Calculated properties

DFT (r2SCAN) run on tetragonal Ru-Mn-Ga compound Ru2MnGa in P4/mmm finished: quadrupole coupling size (Mn) = 7.63 MHz, highest NQR line (Mn) = 2.29 MHz, field gradient Vzz (Ga) = -2.44 ×10²¹ V/m², field gradient's asymmetry (Ga) = 0.00, quadrupole coupling size (Ga) = 10.1 MHz, highest NQR line (Ga) = 5.05 MHz
DFT (r2SCAN) run on hexagonal titanium niobium aluminum carbide TiNbAlC in P-6m2 finished: quadrupole coupling size (Nb) = 36.2 MHz, highest NQR line (Nb) = 6.04 MHz, field gradient Vzz (C) = 0.14 ×10²¹ V/m², field gradient's asymmetry (C) = 0.00
DFT (r2SCAN) run on tetragonal TiGeSb in P4/nmm finished: quadrupole coupling size (Ge) = 63.4 MHz, highest NQR line (Ge) = 10.6 MHz, field gradient Vzz (Sb) = 7.41 ×10²¹ V/m², field gradient's asymmetry (Sb) = 0.00, quadrupole coupling size (Sb) = 97.3 MHz, highest NQR line (Sb) = 29.2 MHz
DFT (r2SCAN) run on tetragonal Ti-Mo-Fe compound Ti2MoFe in P4/mmm finished: quadrupole coupling size (Mo) = 0.841 MHz, highest NQR line (Mo) = 0.252 MHz, field gradient Vzz (Fe) = -1.82 ×10²¹ V/m², field gradient's asymmetry (Fe) = 0.00
DFT (r2SCAN) run on monoclinic copper aluminum tungsten oxide CuAlW2O8 in P2/c finished: quadrupole coupling size (Al) = 3.88 MHz, highest NQR line (Al) = 1.11 MHz, field gradient Vzz (W) = 13.9 ×10²¹ V/m², field gradient's asymmetry (W) = 0.47
DFT (r2SCAN) run on orthorhombic lanthanum ruthenium germanide LaRuGe2 in Pnma finished: quadrupole coupling size (Ru) = 48.6 MHz, highest NQR line (Ru) = 14.5 MHz
DFT (r2SCAN) run on monoclinic TiK2HF7 in P21/m finished: quadrupole coupling size (H) = 0.218 MHz, highest NQR line (H) = 0.164 MHz
DFT (r2SCAN) run on triclinic K2ClF6H in P-1 finished: quadrupole coupling size (H) = 0.052 MHz, highest NQR line (H) = 0.041 MHz, field gradient Vzz (Cl) = -73.8 ×10²¹ V/m², field gradient's asymmetry (Cl) = 0.01, quadrupole coupling size (Cl) = 146 MHz, highest NQR line (Cl) = 72.9 MHz
DFT (r2SCAN) run on monoclinic RbHS2O7 in P21/c finished: quadrupole coupling size (H) = 0.154 MHz, highest NQR line (H) = 0.123 MHz
DFT (r2SCAN) run on CaPdAu in Imma finished: quadrupole coupling size (Pd) = 180 MHz, highest NQR line (Pd) = 53.9 MHz
DFT (r2SCAN) run on orthorhombic Y-Pd-Cu-Al compound Y2PdCuAl4 in Amm2 finished: quadrupole coupling size (Cu) = 13.9 MHz, highest NQR line (Cu) = 7.08 MHz
DFT (r2SCAN) run on hexagonal Sc-Mg-Zn compound ScMgZn2 in P63/mmc finished: quadrupole coupling size (Mg) = 7.76 MHz, highest NQR line (Mg) = 2.33 MHz, field gradient Vzz (Zn) = -1.28 ×10²¹ V/m², field gradient's asymmetry (Zn) = 0.00, quadrupole coupling size (Zn) = 3.78 MHz, highest NQR line (Zn) = 1.13 MHz
DFT (r2SCAN) run on Zr6CrSb2 in P-62m finished: quadrupole coupling size (Sb) = 27.0 MHz, highest NQR line (Sb) = 8.09 MHz
r2SCAN+rVV10 run on orthorhombic cesium zinc americium telluride CsZnAmTe3 in Cmcm finished: quadrupole coupling size (Zn) = 7.88 MHz, highest NQR line (Zn) = 2.32 MHz
r2SCAN+rVV10 run on monoclinic CaSb2F12 in C2 finished: quadrupole coupling size (Sb) = 70.2 MHz, highest NQR line (Sb) = 20.8 MHz
r2SCAN+rVV10 run on monoclinic cesium potassium indium bromide CsK2In3Br6 in C2/m finished: quadrupole coupling size (K) = 0.774 MHz, highest NQR line (K) = 0.409 MHz